Calculated properties

We ran LDA on a 2D sheet of WSSe [P3̄m1, trigonal] (1 layer) (remark: doubtful) and found that its hole mass (harmonic mean over directions) is 2.717 m_e. We ran PBEsol on YLuGe2O7 [C2] (remark: doubtful) and found that its hole mass (harmonic mean over directions) is 2.249 m_e.